Simulation summary

formula & symmetry & case & method & remark & result \\
\hline
amorphous InGaZnO4 (cooled at 270 K/ps) & - & O atom (bonded to 1 In, 1 Ga and 1 Zn at 1.79 to 2.07 Å), defect-free, quenched sample 1 & r2SCAN meta-GGA & such values missed their lab check; a learned potential made the glass & C_Q(¹⁷O) 4.95 MHz; EFG asymmetry parameter η 0.59 \\
alpha-quartz silica & P3₂21, no. 154 & copper substituting for silicon, charge +1, spin 2, about C2 symmetry, nucleus: O with 1 Si at 1.65 Å and 1 Cu at 1.74 Å, 1.74 Å from the atom with the most spin, mean of 2 alike & HSE06 hybrid DFT & a lower, rearranged state exists & isotropic ¹⁷O HFCC -14.4 MHz; anisotropic ¹⁷O hyperfine coupling constant b (A∥ = a + 2b) -12.8 MHz; oxygen-17 quadrupole coupling constant (QCC) 5.09 MHz; EFG asymmetry parameter η 0.48; spin density integrated over the atom's Voronoi cell 0.476 electrons; s-projected spin magnetization within the atom's PAW sphere 0.010 electrons \\